Calculations on the (100) surface of SrGeOSe2 (space group P212121) (9.3 Å film) with r2SCAN meta-GGA yield an ionization potential of 5.59 eV.
Calculations on the (101̄1) facet of rhombohedral Co₂Al₃ (space group R3̄m) (4.7 Å thick film) with DFT (PBEsol) yield a density of states within about 0.2 eV of the Fermi level of 0.700 states/eV per atom and a largest spin moment on one atom of 1.393 μB.
Calculations on monoclinic V₇Mo₂ (space group C2/m) with r2SCAN+D3(BJ)-ATM yield a density of states within about 0.2 eV of the Fermi level of 1.305 states/eV per atom.
Calculations on monoclinic Ir₂Sb₂SeS (space group P2₁) with PET-OMAD-S (machine-learned potential) yield a formation energy of -0.50 eV per atom.
Calculations on monoclinic Sc₂V₂As₃PO₁₆ (space group Cm) with DFT (PBEsol) yield a volume of 11.9 Å³ per atom.
With r2SCAN+rVV10, we obtain for the (010) facet of orthorhombic Mn₂B (space group Fddd) (5.3 Å thick film) (remark: doubtful: the run may have ended in a false, metastable or unconverged electronic or spin state) a net magnetic moment of 1.65 μB per atom.
Calculations on the (010) surface of CaYAgS3 (space group P21/m) (7.8 Å film) with HLE17 yield an ionization potential of 6.43 eV.
With HSE06 hybrid DFT, we obtain for the (001) facet of tetragonal Tl₂HgSiSe₄ (space group I4̄2m) (13.4 Å thick film) (remark: doubtful: it includes the strain energy of another functional's geometry) a surface energy of 0.64 J/m².
With optPBE-vdW, we obtain for Hf2TiMo3N6 (space group P1) a density of states within about 0.4 eV of the Fermi level of 0.316 states/eV per atom.
With HSE06 hybrid DFT, we obtain for Sc substituting for Nb in Ta2NbO6 (space group P42/mnm) (1 in 4) (remark: doubtful: a missing or small moment may come from starting with too little spin, or none) a density of states within about 0.4 eV of the Fermi level of 0.200 states/eV per atom.
With HSE06 hybrid DFT, we obtain for the (110) facet of monoclinic TiNb₂C₂ (space group C2/c) (17.8 Å thick film) a work function of 3.53 eV.
With mBEEF, we obtain for CdI2-type HfTe₂ a density of states within about 0.4 eV of the Fermi level of 0.214 states/eV per atom.
With HSE06 hybrid DFT, we obtain for orthorhombic Lu₃ScIn₂F₁₄ (space group Imm2) a median energy of the optical transitions of 10.66 eV.
With DFT (PBEsol), we obtain for monoclinic CsRbH₂Br₃Cl (space group C2) a bulk modulus of 12 GPa.
Calculations on the Li_{Pd} defect (10-fold site) in hexagonal HfPdGa (space group P6̄2c) (1 out of 12) with DFT (PBEsol) yield a density of states within about 0.4 eV of the Fermi level of 0.440 states/eV per atom.
With rVV10, we obtain for a sheet of hexagonal NiO₂ (space group P6₃mc) (1 ML) a cleavage energy of 0.43 J/m².
With r2SCAN+D3(BJ), we obtain for monoclinic Ta₂ZnBr₆ (space group C2/m) a lattice constant a of 14.79 Å, a lattice constant b of 3.538 Å, a lattice constant c of 8.915 Å, a density of 6.906 g/cm³, a mean distance to the nearest neighbour of 2.580 Å and a β of the conventional cell of 110.9 °.
With r2SCAN meta-GGA, we obtain for the (010) facet of monoclinic BeHg₄Te₅ (space group Cm) (6.7 Å thick film) an electron affinity of 3.98 eV.
Calculations on cubic Ag₄TeO₄S (space group P2₁3) with r2SCAN meta-GGA yield a formation energy of -0.76 eV per atom.
Calculations on monoclinic Zr₂Ta₃Ge₄ (space group P2₁/c) with PET-OMAD-S (machine-learned potential) yield a formation energy of -0.70 eV per atom.
With optB86b-vdW, we obtain for the Se_{S} defect in a sheet of ZrS₂ (3.12% Se doping) an ionization potential of 6.54 eV.
Calculations on monoclinic Cd₄Zn₆TeS₃Se₆ (space group Pm) with PET-OMat-S (machine-learned potential) yield a volume of 25.5 Å³ per atom.
Calculations on the Mg_{Pb} defect in pyrite-type PbO₂ (25% Mg doping) with PBEsol+SOC yield a calculated gap between filled and empty levels of 0.000 eV.
With r2SCAN meta-GGA, we obtain for tetragonal HfZrCoSi₂ (space group I4̄m2) a bulk modulus of 142 GPa.